DFT results

ordered GaSe₀.₅S₀.₅, Se_S⁰ defect in a sheet, 36-atom cell by DFT (PBE) (remark: doubtful) → ionisation energy 6.14 eV
(101̄0)-oriented wurtzite CdTe surface, 11.9 Å film by DFT (PBEsol) → ionisation energy 5.27 eV; vs expt.: CdTe (F-43m): ionisation energy = 5.9 eV (photoemission threshold)
Si3N4, (0001) film, about 7 Å thick, with As for the outermost N by DFT-LDA → ionisation energy 5.47 eV
NaBS2 (P21/c), (010) surface, 8.2 Å film by hybrid DFT (HSE06) → ionisation energy 5.83 eV
(110)-oriented thortveitite-type Mg₂As₂O₇ surface, 5.1 Å film by HSE06@PBE → ionisation energy 9.07 eV
(100)-oriented ordered Mg₀.₄Zn₀.₆O surface (C2/m), 10.2 Å film by DFT (PBE) → ionisation energy 5.15 eV
Sb₂Se₂Te (R3m), 2D slab, 2 layers by PBE+D3(BJ) (remark: doubtful) → ionisation energy 4.57 eV
(0001)-oriented hexagonal LaCl₃ surface, 8.6 Å film by DFT (PBEsol) → ionisation energy 7.06 eV
(111)-oriented vacancy-ordered double perovskite Cs₂SnCl₆ surface, 18.6 Å film by DFT (r2SCAN) → ionisation energy 7.13 eV
BiSbTe₃, 2D slab by r2SCAN+rVV10 (remark: doubtful) → ionisation energy 4.52 eV
GaSe, 2D slab by SCAN → ionisation energy 6.09 eV
(112̄0)-oriented ordered ZnS₀.₅Se₀.₅ surface (P3m1), 7.9 Å film by PBEsol+D3(BJ) → ionisation energy 6.04 eV
MoSTe, 2D slab by DFT-LDA (remark: doubtful) → ionisation energy 5.90 eV
(010)-oriented triclinic RuP₄ surface, 13.2 Å film by DFT (r2SCAN) → ionisation energy 5.33 eV
AlGa7Te2Se2S4, sheet by RPBE (remark: doubtful) → ionisation energy 5.23 eV
(112̄0)-oriented In₂AlSb₃ surface (P3m1), 6.8 Å film by PBE0@PBE → ionisation energy 5.33 eV
(110)-oriented chalcopyrite NaPN₂ surface (I4̄2d), 7.0 Å film by HSE06+D3(BJ)-ATM → ionisation energy 6.08 eV
thortveitite (Sc₂Si₂O₇) (C2/m), (110) face, 15.2 Å film by DFT (r2SCAN) → ionisation energy 7.52 eV
(112̄0)-oriented Hg₃SSeTe surface (P3m1), 4.5 Å film by hybrid DFT (HSE06) → ionisation energy 5.86 eV
(110)-oriented CaAl₂C₂ surface (P2/m), 5.0 Å film by DFT (PBE) → ionisation energy 3.24 eV
GeBiScTe₄, Va_Sc⁰ defect in a sheet, 28-atom cell by WC (remark: doubtful: the cell, or its vacuum, may be too small for this result) → ionisation energy 5.42 eV
KBiS2 (R-3m), (11-20) surface, 8.3 Å film by DFT (PBEsol) → ionisation energy 4.42 eV
(112̄0)-oriented In₃Ga₂P₂As₃ surface (R3m), 8.4 Å film by PBE+D3(BJ) → ionisation energy 5.02 eV
BiSc₃Se₂TeS₃, 2D slab by PBEsol0 (remark: doubtful) → ionisation energy 6.96 eV